Simulation summary

Crystal & Case & Method & Remark & Stable charge with the Fermi level at the VBM of amorphous Al2O3 [e] & Stable charge with the Fermi level at the CBM of amorphous Al2O3 [e] \\
\hline
missing O atom with H added, near the boundary of amorphous Al2O3 on amorphous SiO2 & 5.2 Å into the amorphous Al2O3 from interface 1 & HISS & one site in one model; shallow levels aren't counted; the passivant doesn't stay bonded at the defect; includes a wider rearrangement of the stack; its depth differs with its charge & 3 & -1 \\